{"formula": "HfPtAgCu", "sg": "I-4m2", "xc": "DFT-PBEsol", "lowest zone-center optical phonon frequency (negative if imaginary) [1/cm]": 102.4, "phonon-limited basal-plane resistivity at 300 K [μΩ·cm]": 23.91, "ρc (phonon-limited, 300 K) [μΩ·cm]": 62.03, "electron-phonon coupling strength λ": 0.263, "conduction-electron mean free path at 300 K [nm]": 8.834}
{"formula": "Ge4As7N", "sg": "R3", "xc": "DFT-HSE06", "density of states within about 0.4 eV of the Fermi energy [states/eV per atom]": 0.279}
{"formula": "trigonal LaYCN₂O₂", "sg": "#156", "xc": "HISS+SOC", "remark": "doubtful", "directionally averaged hole effective mass (harmonic mean) [m_e]": 5.849}
{"formula": "orthorhombic TiMoRuPt", "sg": "#47", "xc": "PET-MAD-S 1.6 (machine-learned potential)", "remark": "without LO-TO splitting", "highest phonon wavenumber at q = 0 (without LO–TO splitting) [1/cm]": 259}